{"formula": "c-BAs", "case": "substitutional Pt on the B site (Pt_{B})", "xc": "HSE06 hybrid DFT", "closest platinum–arsenic distance, charge state 0 [Å]": 2.29, "off-center distance of the Pt dopant, charge state 0 [Å]": 0.22, "closest platinum–arsenic distance, charge state -1 [Å]": 2.29, "off-center distance of the Pt dopant, charge state -1 [Å]": 0.17}
{"formula": "hydroxylated monoclinic HfO2(-111), with 2.3 terminal OH and 2.3 bridging OH per nm²", "case": "O atom (in C4H13N2OSn; bonded to H and Sn, and to Hf of the surface) of the adsorbed product of the step O-Sn(NMe2)3* + H2O → O-Sn(NMe2)2(OH)* + HNMe2 (earlier: Sn(NMe2)4 binds at O-H and loses NMe2 as HNMe2), coverage 0.76 per nm²", "xc": "r2SCAN ΔSCF on r2SCAN+rVV10 geometries", "remark": "not checked against measurements; the product may have lower forms", "O 1s core-level shift with respect to O bound to 2 H atoms in gaseous H2O [eV]": -2.48, "initial-state term of ΔEB(O 1s) relative to O attached to 2 H in H2O gas [eV]": 0.84, "final-state term of ΔBE(O 1s) vs. gas-phase H2O (reference O bonded to 2 H) [eV]": -3.32}
{"formula": "(NH2 + H)/Si(100)-(2×1) (one pair per dimer, all NH2 on one side of the row)", "case": "reacted hexafluorobutadiene (turned into C4H4F6N2 (with H4N2 from the slab, on Si)), coverage 0.85 per nm²", "xc": "r2SCAN on r2SCAN+rVV10 geometries", "remark": "other products may be lower", "adsorbate-induced VL shift vs. the surface before adsorption [eV]": 0.48}
{"formula": "Si dangling bond back-bonded to three Si atoms near the HfO2/Si(001) interface", "case": "0.6 Å into the Si from interface 1, the upper (001) face of Si against HfO2, total charge -1, reaction: Si-H → H in one of that atom's back bonds", "xc": "HSE06 hybrid DFT", "remark": "one path at one site in one model; a carrier stays in the bands, so the reacting atoms have another charge; this method missed its lab check", "Ea,fwd [eV]": 1.51, "activation energy of the reverse reaction [eV]": 0.11, "reaction energy, ΔE [eV]": 1.40}